Computed values

GaN, Fe$_{Ga}$-Li$_{Ga}$ associate, charge -2, Cs symmetry, local vibrational mode: the 9th highest of 9, in a phonon gap | r²SCAN | proportion of the vibrational mode's kinetic energy localised on the lithium of the defect 0.38 | modal KE fraction (N neighbour, 2.03 Å from defect Li) 0.17 | fraction of the mode's kinetic energy on a nearby Ga atom 0.07 | modal KE fraction (N neighbour, 2.02 Å from defect Li) 0.05 | modal KE fraction (N neighbour, 2.05 Å from defect Li) 0.05 | fraction of the mode's kinetic energy on a nearby Fe atom 0.03
gas-phase ligand-exchange reaction ReF$_6$ + Al(C$_2$H$_5$)$_3$ → Re(C$_2$H$_5$)F$_5$ + Al(C$_2$H$_5$)$_2$F | ωB97X-D3(BJ) | distance between the Re and F atoms of the reacting bond in the first reactant 1.82 angstrom | Mayer bond order of the reacting Re-F bond in the first reactant 1.07 | Hirshfeld stockholder charge of the first reactant's rhenium atom 0.92 e | d(Al–C) of the reacting bond in the second reactant 1.96 angstrom | Mayer bond order (MBO) of the reactive Al–C bond in the second reactant 1.03 | q(Al) (Hirshfeld, second reactant) 0.57 e
amorphous Si2N2O, reaction Si-O + H2S → Si-SH + H-O of one molecule with one Si-O bond, at one 1.61 Å bond picked as typical, with the attacked Si bonded to 1 O and 3 N, and the leaving O to 2 Si at an angle of 163° to the bond | rev-vdW-DF2 on r2SCAN+rVV10 geometries (remark: barely checked against measurements; a learned potential made the glass; other bonds change too; probably about 0.2 eV too low, to judge by coupled cluster on molecules; the highest of 2 saddles; includes the molecule's move from another atom, where it may react more easily; a higher saddle may lie on the way) | barrier to reaction from the molecule's energetically most favourable state beside the bond 2.56 eV
fluorinated monoclinic ZrO$_2$($\bar{1}$11), with 18.0 F per nm², etch step HCl(g) → Cl (on 1 Zr) + H (on 1 O), with the surface's Zr-F, Zr-F and Zr-F formed, and F-Zr, Zr-F and Zr-F parted (HCl splitting its H-Cl bond, starting over Zr and O), 1.33 nm² cell | RPBE//r2SCAN+rVV10 (remark: not checked against measurements; a higher saddle may lie on the way; the saddle covers only a later part of the step; the saddle covers only part of the step; the surface is metastable, as it has a lower form) | E$_a$,rev -0.04 eV